First-principles data

When Te on the Zn site (TeZn) in CdZnTe2 in R3m is calculated with DD-RSH-CAM (remark: further charges may be stable), the (+2/+1) charge transition level above the VBM is 0.13 eV, the (+2/+1) charge transition level below the CBM is 1.98 eV, the (+1/0) charge transition level above the VBM is 0.50 eV, the (+1/0) charge transition level below the CBM is 1.62 eV, the (0/-2) charge transition level above the VBM is 1.43 eV and the (0/-2) charge transition level below the CBM is 0.69 eV.
We ran r2SCAN meta-GGA on the (001) surface of Y2Mn2B2C in C2/m (Y termination above B) and found that its vacuum work function is 2.9 eV.
We ran HSE06 hybrid DFT on the complex formed by a N vacancy and Be at the Ga position (VN–BeGa) in GaN and found that its metastable (+2/+1) charge transition level above the VBM is 1.11 eV, its metastable (+2/+1) charge transition level below the CBM is 2.08 eV, its metastable (+1/0) charge transition level above the VBM is 0.89 eV and its metastable (+1/0) charge transition level below the CBM is 2.31 eV.
We ran r2SCAN meta-GGA on the (100) surface of InGa2AlO6 in C2/c (Ga termination above O, from the bulk band edges) and found that its E_vac − E_VBM is 7.8 eV.
We ran r²SCAN+rVV10 with HSE06 band edges on Ni on Cu's site in Cu2CdSiTe2Se2 in Fmm2 (in the growth that favours it most) and found that its formation energy with the Fermi level at midgap is 1.12 eV.
We ran r²SCAN with HSE06 band edges on a Ca vacancy (VCa) in CaSn(BO3)2 in R-3 and found that its full width at half maximum of the emission band at 300 K for electron capture at charge -1 is 0.85 eV.
When the (100) surface of K2Co(HPO3)2·2H2O in C2/m (ending in H over K) is calculated with r²SCAN+U, the shift of the outer H atoms toward the vacuum, relative to the slab midplane is 0.03 Å.
When N at the O position (NO) in Ti3Sn7O20 in Cmmm (Wyck. 4h, x/a = 0.19, y/b = 0, z/c = 0.5, allowed chemical potentials that minimize the defect's E_f) is calculated with r²SCAN with HSE06 band edges, the charge-state 0 formation energy (E_F at the VB maximum) is 2.76 eV and the charge-state -1 formation energy (E_F at the VB maximum) is 4.75 eV.
We ran r²SCAN+U on the (001) surface of Ni3Mo2O8(TeO3) in C2/m (2 O termination above O, from the bulk band edges) and found that its E_vac − E_VBM is 7.8 eV.
We ran r2SCAN meta-GGA on a neutral B vacancy (VB) in LaAl3(BO3)4 in R32 (lattice site 9e, (x, y, z) = (0.44, 0, 0.5), at the B-rich chemical potential) and found that its formation energy of the unrelaxed defect is 11.42 eV and its change in net magnetic moment is 1 μB.
We ran r2SCAN meta-GGA on the (10-11) surface of Zr5GaSn3 in P63/mcm (a half-occupied layer of Zr2Ga termination above Sn) and found that its shift of the outer Ga atoms toward the vacuum, relative to the slab midplane is -0.07 Å.
When Cr at the Zn position (CrZn) in CdZn3S4 in P-43m is calculated with HSE06 hybrid DFT, the (+1/0) charge transition level above the VBM is 0.84 eV, the (+1/0) charge transition level below the CBM is 2.10 eV, the (0/-1) charge transition level above the VBM is 2.72 eV and the (0/-1) charge transition level below the CBM is 0.22 eV.
We ran r²SCAN with HSE06 band edges on interstitial Ca in CaP4O11 in Cmce (in the growth that favours it most) (remark: further charges may be stable) and found that its formation energy with the Fermi level at midgap is 2.63 eV.
We ran r2SCAN meta-GGA on an isolated Zn impurity in NiPt3 in P4/mmm (remark: it replaces Ni) and found that its E_sol at the solubility limit is 0.34 eV and its volume change ΔV is 1.9 Å³ per solute atom.
When CsNaTiO3 in Cmcm is calculated with r²SCAN with HSE06 band edges (remark: only lower bounds), the p-type Fermi-level pinning energy relative to the valence band maximum is 0.82 eV and the n-type doping limit below the CBM is 0.22 eV.
When Tl at the Pb position (TlPb) in Pb3GeO5 in P21 (Wyckoff position 2a (0.01, 0, 0.02)) is calculated with HSE06 hybrid DFT, the (+1/0) charge transition level above the VBM is 0.57 eV, the (+1/0) charge transition level below the CBM is 2.73 eV, the (0/-1) charge transition level above the VBM is 0.82 eV and the (0/-1) charge transition level below the CBM is 2.48 eV.
When La on Sr's site in SrCa3O4 in Pm-3m (in the growth that favours it most) is calculated with r²SCAN with HSE06 band edges, the charge-state +1 formation energy (E_F at the VB maximum) is -4.13 eV and the charge-state 0 formation energy (E_F at the VB maximum) is 0.87 eV.
We ran r2SCAN meta-GGA on the (100) surface of Er4Pt9Al24 in P-1 (Al termination above ErPt3Al7) and found that its shift of the outer Al atoms toward the vacuum, relative to the slab midplane is -0.06 Å.
We ran r2SCAN meta-GGA on the (01-18) surface of 3R-CuAlO2 (O termination above CuAl) and found that its surface LUMO depth below the bulk conduction band minimum is 1.29 eV and its average surface stress (f_xx + f_yy)/2 (positive in tension) is 1.3 N/m.
We ran r²SCAN with HSE06 band edges on an O vacancy (VO) in Bi4O4Se3 in Amm2 (Wyckoff 2a (0, 0, 0.58), at the chemical potential limit that most favors the defect) (remark: further charges may be stable; By its imaginary polar vibration the perfect crystal would distort at 0 K, and these numbers are for the undistorted form) and found that its charge-state +2 formation energy (E_F at the VB maximum) is 0.86 eV, its charge-state 0 formation energy (E_F at the VB maximum) is 1.84 eV and its charge-state -2 formation energy (E_F at the VB maximum) is 3.40 eV.
When the (110) surface of EuPdH3 in Pm-3m (ending in half a plane of H over EuPdH) is calculated with r2SCAN meta-GGA, the local magnetic moment of the topmost Eu atoms is 6.70 μB.
We ran r²SCAN with HSE06 band edges on B on the P site (BP) in wurtzite BP (remark: further charges may be stable) and found that its (-1/-2) charge transition level above the VBM is 1.06 eV and its (-1/-2) charge transition level below the CBM is 0.65 eV.
We ran r²SCAN with HSE06 band edges on Li at the Sr position (LiSr) in Sr3SbBO3 in P63/mmc (4f site at (1/3, 2/3, 0.61), at the chemical potential limit minimizing the defect formation energy) (remark: further charges may be stable) and found that its charge-state 0 formation energy (E_F at the VB maximum) is 0.94 eV and its charge-state -1 formation energy (E_F at the VB maximum) is 1.97 eV.
When the (010) surface of C2/c FeSiO3 clinopyroxene (FeO2 termination above Fe) is calculated with r²SCAN+U, the shift of the outer Fe atoms toward the vacuum, relative to the slab midplane is -0.26 Å and the shift of the outer O atoms toward the vacuum, relative to the slab midplane is -0.07 Å.